Compound & Symmetry & Method & Remark & Relative energy vs. the P41212 polymorph [meV/atom] \\
\hline
SnF2 & P42/mnm & WC & doubtful: it includes the strain energy of another functional's geometry & 95.90 \\
O3-type FeNaO₂ & - & optB86b-vdW & not the ground state; doubtful: it includes the strain energy of another functional's geometry & -48.48 \\